compound  symmetry  case  method  remark  result
CoNiCu2  P-6m2  -  r2SCAN meta-GGA  -  density of states within about 0.4 eV of the Fermi level 0.757 states/eV per atom; spin polarisation near the Fermi level -50.18 %; largest spin moment on one atom 1.937 μB
MgV2O6  C2/c  (001) slab, 10.8 Å thick  PBEsol+U  doubtful: it includes the strain energy of another functional's geometry  surface energy 0.93 J/m2
Y7LuC3N  R3m  -  HSE12s  -  density of states within about 0.4 eV of the Fermi level 0.522 states/eV per atom
MoVSeTe3  C2/m  sheet, 1 layer  rVV10  -  density of states within about 0.2 eV of the Fermi level 0.570 states/eV per atom; spin polarisation near the Fermi level -24.44 %; largest spin moment on one atom 0.737 μB
TiTaC  R3m  Sn_{Ta} center (site 1 of 2), 1-in-8 replacement  AM05  -  density of states within about 0.4 eV of the Fermi level 0.650 states/eV per atom
SnGe8Si3  P3m1  -  r2SCAN meta-GGA  -  lattice constant a 4.010 Å; lattice constant c 19.85 Å
double perovskite Ba2YSbO6  Fm-3m  Mo substituting for Sb, 1 in 4  rMS-RPBEl  doubtful: it includes the strain energy of another functional's geometry  substitution energy -0.73 eV
cubic antiperovskite Rb3AuO  -  Cd_{Au} center, 1-in-7 replacement  r2SCAN meta-GGA  -  lattice constant a 5.525 Å; mean distance from the doped site to its 12 nearest neighbours 4.067 Å; change in volume per atom 0.901 %
Fe6Co  R-3  (11-20) slab, 15.7 Å thick  DFT-LDA  -  work function 4.33 eV
CaY2Se4  P2/m  P substituting for Se (5-fold site), 1 in 16  DD-RSH-CAM  -  calculated widest gap near the Fermi level 1.162 eV; calculated gap between filled and empty levels 1.051 eV; net spin moment of the cell 1 μB; largest spin moment on one atom 0.534 μB
BaTeSe  Imm2  neutral Se_{Te} center (4-fold site), periodic cell with 36 atoms  r2SCAN meta-GGA  -  mean outward shift of the defect site's first shell of neighbours -0.085 Å; largest shift of a host atom 0.114 Å
Co3Ni  Pmmn  (100) surface, 11.9 Å film  DFT-LDA  -  work function 5.39 eV
rock salt ZrC  -  Br_{C} center, 1-in-16 replacement  PET-MAD-S 1.6 (machine-learned potential)  -  substitution energy 1.09 eV
KGeF3  P21/m  (100) slab, 13.5 Å thick  DFT (PBEsol)  -  ionization potential 5.22 eV
Co2Pt  Pnma  neutral Co_{Pt} center, periodic cell with 24 atoms  DFT (PBEsol)  -  density of states within about 0.4 eV of the Fermi level 1.110 states/eV per atom; spin polarisation near the Fermi level -56.64 %; net spin moment of the cell 32.36 μB; largest spin moment on one atom 1.817 μB
CaMnFeGe2  I-4m2  (100) surface, 5.8 Å film  r2SCAN meta-GGA  -  magnetic moment 0.98 μB/atom
Hf3Ge2  P4/mbm  W_{Ge} center, 1-in-12 replacement  r2SCAN meta-GGA  -  substitution energy 3.29 eV
NiAs-type ScTe  P63/mmc  Mg substituting for Sc, 25% Mg  r2SCAN meta-GGA  -  density of states within about 0.4 eV of the Fermi level 0.636 states/eV per atom
Sn3Cl8  P21/c  -  rVV10  -  hole mass (harmonic mean over directions) 1.476 m_e
ZrCd  P4/nmm  (110) slab, 8.7 Å thick  DFT (PBEsol)  -  work function 3.80 eV
NaBaTa2O6  Cmmm  -  DFT (PBEsol)  -  density of states within about 0.4 eV of the Fermi level 0.168 states/eV per atom
ordered Mg0.5Zn0.5S  Pnma  (001) slab, 13.7 Å thick  DFT (PBEsol)  -  electron affinity 3.59 eV
Ti2NbGe6  -  (001)-oriented slab, approximately 14 Å in thickness, {0001}-oriented in the parent hexagonal frame, hafnium in place of the outermost titanium  r2SCAN meta-GGA  -  density of states within about 0.2 eV of the Fermi level 0.482 states/eV per atom
MnRu3In4Sn4  P4  -  DFT (PBEsol)  -  volume 19.7 Å³/atom
FrSbO3  P-1  neutral Vac_{Fr} center, 30-atom supercell, referenced to the pure elements  HSE06 hybrid DFT  -  formation energy 4.50 eV
Mg4Zr4Cu3AgIn4  P-43m  -  BEEF-vdW  doubtful  density of states within about 0.4 eV of the Fermi level 0.568 states/eV per atom
FeCo4Ni3  R3m  -  r2SCAN meta-GGA  -  density of states within about 0.2 eV of the Fermi level 0.898 states/eV per atom; spin polarisation near the Fermi level -70.46 %; largest spin moment on one atom 2.868 μB
ErTl  Pm-3m  (110) slab, 5.3 Å thick  DFT (PBEsol)  -  work function 3.39 eV
3R-MoS2  R3m  As substituting for Mo, 1 in 16  DFT (PBEsol)  doubtful: it includes the strain energy of another functional's geometry  substitution energy 5.46 eV
SrMgAu2Ga2  P-3m1  (10-10) slab, 3.9 Å thick  HSE06 hybrid DFT  doubtful: it includes the strain energy of another functional's geometry  surface energy 1.01 J/m2
ScZrIrAg  F-43m  (110) slab, 4.7 Å thick  r2SCAN+SOC  -  surface energy 1.31 J/m2
Pd3NiSe8  C2/m  sheet, 2 layers  r2SCAN+D3(BJ)  -  work function 5.15 eV